Computed values

## Si, defect pair of substitutional gallium and substitutional gallium (GaSi–GaSi), charge -1, spin 1/2, about D3d symmetry, nucleus: Si with 4 Si at 2.35 to 2.36 Å, 3.75 Å from the atom with the most spin, mean of 6 alike
HSE06 results
remark: the isotropic part lacks core polarization
²⁹Si Fermi contact term: -18.7 MHz
²⁹Si dipolar hyperfine coupling T (A∥ = a_iso + 2T): -3.86 MHz